Computed values

| formula | symmetry | system | theory | remark | CBM effective mass [m_e] |
|---|---|---|---|---|---|
| ordered Hf0.5Ti0.5O2 | P21/m, monoclinic | P = 1.5 GPa | GLLB-SC | doubtful | 3.52 |
| PtO2 (platinum(IV) oxide) | - | atomically thin sheet | GGA-PBE | - | 1.56 |
| ordered In0.2Al0.8P | R3m, rhombohedral | - | GGA-PBEsol | - | 0.34 |
| Ge2N2O | Cmc21, orthorhombic | - | LDA+SOC | - | 0.32 |